Within HSE06, a neutral O vacancy in PbVAsO6 (P312) (27-atom cell) is found to have a calculated occupied-unoccupied gap of 1.984 eV, a net spin magnetic moment per cell of 2 Bohr magnetons and a highest spin magnetic moment among all atomic sites of 0.840 Bohr magnetons.

Within HSE06, a Pb_In center (site 2 of 2) in ordered In0.75Ga0.25As (Pmm2, no. 25) (site fraction 1/12) is found to have a calculated occupied-unoccupied gap of 0.000 eV.

Cu8Zn4Sn4CSe15 (Cm, no. 8) was studied in WC, where its calculated occupied-unoccupied gap equals 0.000 eV.

A Na_Hf center in tetragonal strontium hafnate (I4/mcm, no. 140) (dopant: Na, 25%) was studied in PBEsol, where its calculated occupied-unoccupied gap equals 0.000 eV.

A Mg_Ni center in shandite Ni3Pb2S2 (site fraction 1/12) was studied in r2SCAN, where its calculated occupied-unoccupied gap equals 0.000 eV.

Within LDA, ordered In0.5Ga0.5As0.25Sb0.75 (P3m1, no. 156) is found to have a calculated occupied-unoccupied gap of 0.000 eV.

A Sn_Cu center in AgCu2PS4 (Pmn21, no. 31) (site fraction 1/8) was studied in revPBE0, where its calculated occupied-unoccupied gap equals 1.458 eV, its net spin magnetic moment per cell equals 1 Bohr magnetons and its highest spin magnetic moment among all atomic sites equals 0.223 Bohr magnetons.

PbSnSeTe (Pmm2) was studied in PBEsol, where its calculated occupied-unoccupied gap equals 0.000 eV.

Within LDA, a S_Sb center (site 5 of 5) in In7P2Sb5 (P1, no. 1) (site fraction 1/10) is found to have a calculated occupied-unoccupied gap of 0.000 eV.

TiSn3SSe7 (Pm) was studied in HSEsol, where its calculated occupied-unoccupied gap equals 0.046 eV.

Within r2SCAN, a neutral Se-on-Te antisite in Hg4Se3Te (Pmn21) (32-atom cell) is found to have a calculated occupied-unoccupied gap of 0.000 eV.

A Ni_C center in cubic diamond (carbon) (site fraction 1/54) was studied in HSE06, where its calculated occupied-unoccupied gap equals 0.000 eV.

Within HSE06, In3GaAs3Sb (Pm) is found to have a calculated occupied-unoccupied gap of 0.000 eV.

A Mg_Bi center (3-fold site) in pilsenite (Bi4Te3) (site fraction 1/16) was studied in r²SCAN+D3(BJ), where its calculated occupied-unoccupied gap equals 0.000 eV.

Within BLYP, IrAl3 (P42/mnm, no. 136) is found to have a calculated occupied-unoccupied gap of 0.000 eV.

Within HSE06, a neutral As interstitial in Ba4As2ClI (P2/m) (32-atom cell) is found to have a calculated occupied-unoccupied gap of 0.839 eV, a net spin magnetic moment per cell of 1 Bohr magnetons and a highest spin magnetic moment among all atomic sites of 0.273 Bohr magnetons.

Within AK13, a Cd_Ca center (14-fold site) in Ca9Sn3O2 (P-3m1, no. 164) (site fraction 1/18) is found to have a calculated occupied-unoccupied gap of 0.084 eV.

Within TM, As substituting for S (site 1 of 2) in Cd7S4Se3 (R3) (1 in 8) is found to have a calculated occupied-unoccupied gap of 0.000 eV.

Within HSE12, a Hg_Li center in Li2CrO2F (P-3m1, no. 164) (site fraction 1/8) (remark: not the ground state) is found to have a calculated occupied-unoccupied gap of 1.515 eV, a net spin magnetic moment per cell of 13 Bohr magnetons and a highest spin magnetic moment among all atomic sites of 2.644 Bohr magnetons.

A Si_As center in Ga4NPAs2 (P-4m2, no. 115) (site fraction 1/8) was studied in r²SCAN+D3(BJ), where its calculated occupied-unoccupied gap equals 0.000 eV.

A Se_Br center in Cs2GeCl5Br (I4mm, no. 107) (site fraction 1/4) was studied in HSE06, where its calculated occupied-unoccupied gap equals 1.560 eV, its net spin magnetic moment per cell equals 1 Bohr magnetons and its highest spin magnetic moment among all atomic sites equals 0.546 Bohr magnetons.

Within TM, CsGaBiH (P3m1, no. 156) is found to have a calculated occupied-unoccupied gap of 0.000 eV.

Within DD-RSH-CAM, RbLiPbCl6 (P312, no. 149) is found to have a calculated occupied-unoccupied gap of 4.635 eV.

Within HSE06, a neutral V_P center (site 4 of 6) in In4GaAlP6 (P3m1, no. 156) (cell size N_atoms = 48) is found to have a calculated occupied-unoccupied gap of 0.000 eV.

A Ga_Zn center in La2Zn2AsSbO2 (P4mm, no. 99) (dopant: Ga, 12.5%) was studied in PBEsol, where its calculated occupied-unoccupied gap equals 0.000 eV.

A Sn_As center (site 2 of 3) in Ga7P3As3Sb (Imm2, no. 44) (site fraction 1/6) was studied in PBEsol, where its calculated occupied-unoccupied gap equals 0.000 eV.

Within GW (G0W0@r²SCAN), a Ge_O center (site 5 of 5) in β-vanadium pentoxide (P21/m, no. 11) (site fraction 1/20) is found to have a calculated occupied-unoccupied gap of 0.782 eV.

Within PBEsol+D3(BJ), a Si_Ga center (site 3 of 8) in ordered GaSe0.625S0.375 (P3m1, no. 156) (dopant: Si, 4.17%) is found to have a calculated occupied-unoccupied gap of 0.000 eV.

Within r2SCAN, a neutral Cu_i center in RbIrPoO6 (P312, no. 149) (cell size N_atoms = 27) is found to have a calculated occupied-unoccupied gap of 0.000 eV.

Within PBEsol, Sb substituting for Te in CdGa2Se2Te2 (C2) (1 in 10) is found to have a calculated occupied-unoccupied gap of 0.000 eV.

A neutral Sc_Zn center (site 1 of 2) in ScZn2BiO6 (R3, no. 146) (cell size N_atoms = 40) was studied in r²SCAN50, where its calculated occupied-unoccupied gap equals 3.805 eV, its net spin magnetic moment per cell equals 1 Bohr magnetons and its highest spin magnetic moment among all atomic sites equals 0.211 Bohr magnetons.

A Ge_Sb center in silver antimony telluride (I41/amd, no. 141) (site fraction 1/8) was studied in PBEsol, where its calculated occupied-unoccupied gap equals 0.000 eV.